Computed values

formula, system, functional, remark, harmonic wavenumber [cm-1]
low-cristobalite SiO2(101) (single-silanol coverage: 4.9 nm⁻²), "loss peak (mostly the symmetric O-H stretch of hydrogen-bonded OH2 bonded to La) in the infrared difference spectrum (after less before, reacting groups only, field normal to the surface, 20 cm-1 line width) of the step La-O-H* + HfCl4 → La-O-HfCl3* + HCl (earlier: LaCp3 binds at O-H and loses Cp as CpH, then H2O replaces the grafted group's Cp with OH, releasing CpH (twice)), supercell cross-section 1.6 nm²", r²SCAN+rVV10, "such values missed their lab check in r2SCAN+rVV10; other bonds also changed, which the equation doesn't show; the product may have lower forms", 3598
bare Ru(0001), "band of the skeletal bend at N bonded to two C and two Ru (mixed with the skeletal bend at Ru bonded to N and 9 Ru; the 3rd highest in wavenumber of 3 such; one mode per cell) at the reacting site before the step NMe2* → MeN=CH2* + H* (earlier: NMe2 is adsorbed alone), 1.0 nm² cell", PBEsol, such values missed their lab check in r2SCAN+rVV10, 302